Computed values

LiNi4ZnGe2 [P4/mmm]; r2SCAN; net magnetic moment μ: 0.00 μB per atom
RbTaN2Br6 [I-4m2]; r²SCAN+rVV10; net magnetic moment μ: 0.00 μB per atom